## tetragonal CaRu₂SiAs (I4mm)
r2SCAN+rVV10 results
formation energy: -0.78 eV/atom